Simulation summary

With r²SCAN+rVV10, we obtain for Ti(OMe)4 adsorbed on Si(111), with one H on each top Si atom (0.87 intact molecules per nm²) a Q_Bader(adsorbate), net of -0.03 e and a vacuum energy level shift on adsorption of -0.47 eV.
With r²SCAN+rVV10, we obtain for InMe3 adsorbed on bare anatase TiO2(101) (0.86 intact molecules per nm²) a Q_Bader(adsorbate), net of 0.04 e and a vacuum energy level shift on adsorption of -0.06 eV.
With rev-vdW-DF2, we obtain for Mo((CH3)3CN)2(N(CH3)2)2 adsorbed on Mo(110) precovered with 11.4 Si per nm² (1.75 nm² cell) (remark: the surface itself rearranges) an adsorbate net charge from Bader charge analysis of -2.04 e, an adsorbate-induced work function change of -1.29 eV and a highest unscaled harmonic adsorbate frequency ω_max of 3083 cm⁻¹.
With rev-vdW-DF2, we obtain for cyclo-C(C)CCHC(CC)CHCH adsorbed on Ru(0001) an adsorbate net charge from Bader charge analysis of -1.60 e, a Δφ on adsorption at 1.02 nm² per adsorbate of -0.55 eV and a highest unscaled harmonic adsorbate frequency ω_max of 3057 cm⁻¹.
With r²SCAN+rVV10, we obtain for 1,3-dimethylimidazol-2-ylidene adsorbed on bare TiN(100) (0.86 intact molecules per nm²) a Q_Bader(adsorbate), net of -0.02 e and a work function shift upon adsorption of -1.11 eV.
Calculations on CH3F adsorbed on bare α-Al2O3(0001) (coverage 0.73 per nm², intact) with r²SCAN+rVV10 yield a Q_Bader(adsorbate), net of -0.01 e and a vacuum energy level shift on adsorption of -0.51 eV.
Calculations on adsorbed BF2 on Ir(211) with rev-vdW-DF2 yield an adsorbate net charge from Bader charge analysis of 0.03 e, a Δφ on adsorption at 1.09 nm² per adsorbate of 0.40 eV and a highest unscaled harmonic adsorbate frequency ω_max of 1250 cm⁻¹.
Calculations on Mo(CO)6 adsorbed on Si-terminated tetragonal MoSi2(112) precovered with 2.4 Cl per nm² (1.65 nm² cell) with rev-vdW-DF2 yield an adsorbate net charge from Bader charge analysis of -0.06 e, an adsorbate-induced work function change of -0.09 eV and a highest unscaled harmonic adsorbate frequency ω_max of 2096 cm⁻¹.
Calculations on Al(iPr2AMD)(CH3) adsorbed on CoAl(110) with mixed Al–Co termination (iPr-amd: N,N'-diisopropylacetamidinate) with rev-vdW-DF2 (remark: some starts fell apart, so it may be short-lived) yield an adsorbate net charge from Bader charge analysis of 0.42 e, a Δφ on adsorption at 1.6 nm² per adsorbate of -0.98 eV and a highest unscaled harmonic adsorbate frequency ω_max of 3035 cm⁻¹.
With r²SCAN+rVV10, we obtain for iPrOH adsorbed on bare β-Mo2N(001) (0.69 intact molecules per nm²) (remark: the surface is metastable, as it has a lower form) a Q_Bader(adsorbate), net of -0.03 e and a work function shift upon adsorption of -0.69 eV.
With r²SCAN+rVV10, we obtain for ZrCp(NMe2)3 adsorbed on amorphous InGaZnO4 with 6.9 OH per nm² (0.86 intact molecules per nm²) (remark: one small patch, and a learned potential made the glass; the surface is metastable, as it has a lower form; at best metastable, as a reacted form is lower in r2SCAN+rVV10) a Q_Bader(adsorbate), net of 0.21 e and a vacuum energy level shift on adsorption of -0.87 eV.
With r²SCAN+rVV10, we obtain for ZrCl4 on OH/H-terminated Ge(100)-(2×1), one of each per dimer, with the OH groups all on one side of the dimer row (0.78 intact molecules per nm²) (remark: at best metastable, as a reacted form is lower in r2SCAN+rVV10) a Q_Bader(adsorbate), net of -0.10 e and a vacuum energy level shift on adsorption of 1.14 eV.